First-principles data

compound, symmetry, case, functional, remark, result
MgHfN2 (magnesium hafnium nitride), "I41/amd, no. 141", -, ensemble Monte Carlo (on r2SCAN's valleys corrected by HSE06), -, electron v_avg from x = 0 to 50 nm under an applied field of 300 kV/cm 2.96 10⁷ cm/s; drift velocity of electrons in an electric field of 300 kV/cm 2.61 10⁷ cm/s
Li2SnN2 (lithium tin nitride), "P-3m1, no. 164", "bands: hse06, direction: fastest, kelvin: 300, field: 300, length: 50, alpha: 0.1", "ensemble Monte Carlo (on r2SCAN's valleys corrected by HSE06, with an input set by hand)", with an input chosen by hand, electron v_avg from x = 0 to 50 nm under an applied field of 300 kV/cm 2.95 10⁷ cm/s; electron mobility parallel to the electric field (Monte Carlo) 630 cm²/Vs